With HSE06 hybrid DFT, we obtain for a complex of a substitutional Cl impurity at the O site and a missing O atom in baddeleyite (ZrO2) (remark: Cl_O–v_O(+5) may not be converged; the host may rearrange around Cl_O(+3)) a binding energy (positive = bound) for Cl_O^••• + v_O^•• -> (Cl_O-v_O)^••••• of -0.17 eV. Calculations on the (21-30) surface of hexagonal K2SiF6 (P63mc) (ending in F over F, half a plane of F, half a plane of K, half a plane of F, F, KSi and F) with r2SCAN meta-GGA yield a specific surface energy of 0.3 J/m². Calculations on a random alloy of Pb0.5Ir0.5O2 (P42/mnm) with r2SCAN meta-GGA yield an enthalpy of mixing of 58.9 meV/atom, an alloy interaction parameter of 0.707 eV per shared site, a net spin magnetization of 0.10 μB/atom, a crystallographic density D_x of 10.37 g/cm3 and a relative volume deviation from Vegard's law of 0.8 %. With HSE06 hybrid DFT, we obtain for the (210) ZrCa6Se8 surface (Fm-3m) (Se-terminated, with Ca2ZrSe2 beneath, from the bulk band edges) an electron affinity of 3.3 eV. Calculations on a complex of a substitutional Ca impurity at the Y site and a substitutional Hf impurity at the Y site in C-type Y2O3 with r2SCAN meta-GGA (remark: at or just beyond a band edge in HSE06) yield a (2-/-) level relative to the valence band maximum of 5.05 eV. Calculations on the (10-11) Pt3NaB surface (P6/mmm) (terminated by 3 Pt, with B beneath) with r2SCAN meta-GGA yield a WF of 4.9 eV. With r2SCAN with HSE06 band edges, we obtain for a substitutional Co impurity at the Li site in NbLi3O4 (I-43m) (remark: further charges may be stable) a (0/+) level relative to the valence band maximum of 3.60 eV and a (0/+) level's depth below the conduction band minimum of 1.91 eV. Calculations on the (20-21) Ni6YSi4 surface (P-6m2) (NiSi-terminated, with Ni beneath) with r2SCAN meta-GGA yield a WF of 4.5 eV. Calculations on the (112) TiAl3-type Pt3V surface (Pt3V-terminated, with Pt3V beneath) with r2SCAN meta-GGA yield an outward relaxation of surface Pt atoms relative to the slab center of -0.01 Å and an outward relaxation of surface V atoms relative to the slab center of -0.13 Å. Calculations on Sr vacancy in SrNb2O6 (P21/c) with HSE06 hybrid DFT yield a (2+/3+) level relative to the valence band maximum of 1.10 eV, a (2+/3+) level's depth below the conduction band minimum of 3.43 eV, a (+/2+) level relative to the valence band maximum of 1.27 eV and a (+/2+) level's depth below the conduction band minimum of 3.27 eV. Calculations on the (01-12) ternary skutterudite Rh2Ge3Se3 surface (Ge-terminated, with Ge2Se2 beneath, from the bulk band edges) with HSE06 hybrid DFT yield an ionization potential of 4.7 eV. Calculations on the (331) half-Heusler IrHfSb surface (Sb-terminated, with Ir beneath, from the bulk band edges) with r2SCAN meta-GGA yield an electron affinity of 3.3 eV. With r2SCAN meta-GGA, we obtain for the (001) surface of FeCo3Ga4 (P4/mmm) (ending in half a plane of Ga over Fe) a WF of 4.3 eV. Calculations on the (001) BeZnSe2 surface (P-4m2) (terminated by half a layer of Zn, with Se beneath, from the bulk band edges) with r2SCAN meta-GGA yield an ionization potential of 5.4 eV. With r2SCAN meta-GGA, we obtain for the (100) InDy3S6 surface (Pnnm) (S-terminated, with half a layer of Dy, DyS and 2 S beneath) a specific surface energy of 0.6 J/m². With r2SCAN with HSE06 band edges, we obtain for a missing Ge atom in olivine-type Mg2GeSe4 (Δμ at the growth limit of lowest defect ΔH_f) (remark: further charges may be stable) a defect formation energy E^f for a mid-gap Fermi level of 2.13 eV. Calculations on a neutral Be vacancy in BeSiAsP (Cc) (Be-rich) with r2SCAN meta-GGA yield an E_form of 3.3 eV. With r2SCAN meta-GGA, we obtain for the (110) V2TaO6 surface (P42/mnm) (terminated by 3 O, with Ta2V4O6 beneath) a WF of 5.1 eV. Calculations on a S-on-Cd antisite defect in Zn3CdS4 (P-43m) with DD-RSH-CAM yield a (0/+) level relative to the valence band maximum of 1.24 eV, a (0/+) level's depth below the conduction band minimum of 2.37 eV, a (-/0) level relative to the valence band maximum of 2.43 eV, a (-/0) level's depth below the conduction band minimum of 1.17 eV, a (2-/-) level relative to the valence band maximum of 2.45 eV and a (2-/-) level's depth below the conduction band minimum of 1.15 eV. With r2SCAN+rVV10 with HSE06 band edges, we obtain for an interstitial H atom in CdI2-type HfS2 a (-/+) level relative to the valence band maximum of 1.60 eV and a (-/+) level's depth below the conduction band minimum of 0.25 eV. Calculations on the (100) Ti7Ga2O6 surface (C2/m) (O-terminated, with Ti beneath) with r2SCAN meta-GGA yield an isotropic part of the surface stress tensor (positive for tension) of -1.8 N/m. Calculations on the (010) wolframite-type TaInO4 surface (terminated by 2 O, with In beneath, from the bulk band edges) with HSE06 hybrid DFT yield an electron affinity of 2.7 eV. Calculations on a complex of As on a lattice site and an interstitial F atom in diamond cubic Si (Fd-3m) with HSE06 hybrid DFT yield a defect magnetic moment μ in the q = +2 state of 0 μB and a defect magnetic moment μ in the q = 0 state of 0 μB. Calculations on the (112) Sn4TiO10 surface (P-1) (terminated by 5 O, with Ti2Sn8O10 beneath) with r2SCAN meta-GGA yield a filled surface-state level above E_v of 0.34 eV, a lowest empty surface level below the bottom of the conduction band of 0.33 eV and an isotropic part of the surface stress tensor (positive for tension) of 0.8 N/m. Calculations on a Cl-on-O antisite defect in UO2Cl2 (Pnma) (4c (0.3, 0.25, 0.94)) with r2SCAN with HSE06 band edges yield a (0/+) level relative to the valence band maximum of 1.44 eV, a (0/+) level's depth below the conduction band minimum of 1.99 eV, a (-/0) level relative to the valence band maximum of 3.25 eV and a (-/0) level's depth below the conduction band minimum of 0.18 eV. With r2SCAN with HSE06 band edges, we obtain for a missing O atom in paralstonite BaCaC2O6 (Wyckoff site 6g, x = 0.19, y = 0.51, z = 0.64) (remark: further charges may be stable) a (+/2+) level relative to the valence band maximum of 1.62 eV, a (+/2+) level's depth below the conduction band minimum of 4.48 eV, a (0/+) level relative to the valence band maximum of 2.36 eV and a (0/+) level's depth below the conduction band minimum of 3.74 eV. With PBE0, we obtain for a complex of a substitutional C impurity at the Al site and a substitutional Mg impurity at the Al site in alpha-Al2O3 (R-3c) (remark: C_Al–Mg_Al(-5) has rearranged away from the named sites; the host may rearrange around C_Al–Mg_Al(-5); some electrons of C_Al–Mg_Al(-5) may be the host's own; C_Al–Mg_Al(-5) may not be converged; C_Al–Mg_Al(-6) can rearrange into a lower defect; C_Al–Mg_Al(-6) has rearranged away from the named sites; the host may rearrange around C_Al–Mg_Al(-6); some electrons of C_Al–Mg_Al(-6) may be the host's own; C_Al–Mg_Al(-6) may not be converged) a (6-/5-) level relative to the valence band maximum of 8.27 eV. With r2SCAN+rVV10 with HSE06 band edges, we obtain for Na on Ga's site in K6Na3GaSb4 (P63/mmc) an emission FWHM at 300 K for electron capture in charge state 0 of 0.25 eV. Calculations on the (001) Ni2ThSi2 surface (I4/mmm) (Th-terminated, with Si beneath) with r2SCAN meta-GGA yield a WF of 2.7 eV. With r2SCAN with HSE06 band edges, we obtain for Zn vacancy in LaZnPO (P4/nmm) (in the growth that favours it most) (remark: further charges may be stable) a defect formation energy E^f for a mid-gap Fermi level of 0.70 eV. Calculations on Cu and Ge on each other's sites in NdCu2Ge2 (I4/mmm) (charge: 0) with r2SCAN meta-GGA yield a total energy change on exchanging the positions of two nearby atoms of 1.51 eV. With r2SCAN with HSE06 band edges, we obtain for Sc vacancy in ScVO4 (Cmcm) (remark: further charges may be stable) a number of unpaired spins in charge state +2 of 1, a number of unpaired spins in charge state +1 of 0.00, a number of unpaired spins in charge state -1 of 0.00, a number of unpaired spins in charge state -2 of 1 and a number of unpaired spins in charge state -3 of 0.00.